1. AgCu4Al5 (space group C2/m), +3.6% uniaxial strain along [010], other dimensions held: PBE+D3(BJ) density of states within about 0.2 eV of the Fermi level 0.222 states/eV per atom, energy relative to the unstrained cell 11.73 meV/atom, uniaxial stress, positive in tension 6.981 GPa
2. FeCdPBr, sheet: PBEsol (remark: not the ground state) density of states within about 0.2 eV of the Fermi level 0.465 states/eV per atom, spin polarisation near the Fermi level -55.81 %, largest spin moment on one atom 2.601 μB
3. monoclinic Si₄C₃Ge (space group Cm), +1% uniaxial strain along [001]: optB88-vdW density of states within about 0.2 eV of the Fermi level 0.110 states/eV per atom
4. monoclinic Mo₂WNb (space group Pm), -1% biaxial strain in the (001) plane: PBEsol density of states within about 0.2 eV of the Fermi level 0.429 states/eV per atom, energy relative to the unstrained cell 4.206 meV/atom, mean in-plane stress, positive in tension -4.143 GPa
5. monoclinic Al₂Co₂Ti₃ (space group C2/m), +1.5% biaxial strain in the (001) plane, other dimensions held: PBE density of states within about 0.2 eV of the Fermi level 0.913 states/eV per atom
6. rhombohedral lanthanum cobaltite (LaCoO₃) (space group R-3c): LDA (VWN) density of states within about 0.2 eV of the Fermi level 0.805 states/eV per atom, spin polarisation near the Fermi level -70.94 %, largest spin moment on one atom 1.185 μB
7. trigonal MoWN₂ (space group P3m1), +5.4% shear strain between [11-20] and [1-100]: revTPSS density of states within about 0.2 eV of the Fermi level 0.353 states/eV per atom
8. MgScPtSi (space group P63mc): revPBE density of states within about 0.2 eV of the Fermi level 0.287 states/eV per atom
9. Be (space group P63/mmc): RPBE (remark: doubtful) density of states within about 0.2 eV of the Fermi level 0.049 states/eV per atom
10. tetragonal Al₂TlCAs (space group P4mm): LDA (remark: doubtful) density of states within about 0.2 eV of the Fermi level 0.141 states/eV per atom
11. ZrMoS4 (space group P-6m2): LDA (remark: doubtful) density of states within about 0.2 eV of the Fermi level 0.190 states/eV per atom
12. cubic PtZn₂Li (space group Fm-3m): LDA density of states within about 0.2 eV of the Fermi level 0.305 states/eV per atom, mean Fermi velocity 10.02 10⁵ m/s